Calculated properties

## magnesium oxide, substitutional Na impurity at the Mg site next to a substitutional Na impurity at the Mg site, charge 0, spin 1, about D2h symmetry, nucleus: Mg with 6 O at 2.07 to 2.20 Å, 4.5 Å from the atom with the most spin, mean of 4 alike
HSE06 results
remark: HSE06, which gave the structure, may spread the hole too far; the isotropic part lacks core polarization
principal ²⁵Mg hyperfine value (smallest in size): 0.36 MHz
principal ²⁵Mg hyperfine value (middle in size): 0.67 MHz
principal ²⁵Mg hyperfine value (largest in size): 0.69 MHz

## 4H-silicon carbide (space group P6₃mc), substitutional Mg impurity at the Si site next to a substitutional Mg impurity at the Si site, 4H polytype, charge -1, spin 3/2, on the hexagonal site of Si and the quasi-cubic site of Si, about C1 symmetry, nucleus: Mg with 4 C at 2.05 to 2.17 Å, part of the defect, 2.07 Å from the atom with the most spin
HSE06 results
remark: the isotropic part lacks core polarization
principal ²⁵Mg hyperfine value (smallest in size): 0.36 MHz
principal ²⁵Mg hyperfine value (middle in size): 2.13 MHz
principal ²⁵Mg hyperfine value (largest in size): 4.33 MHz